First-principles data

When AlGa3In2Sb6 [P31m] is calculated with PET-OMAD-S (machine-learned potential), the volume is 30.6 Å³/atom.
We ran Stillinger-Weber (force field) on Cd3S4Zn [Pmm2] and found that its volume is 23.5 Å³/atom.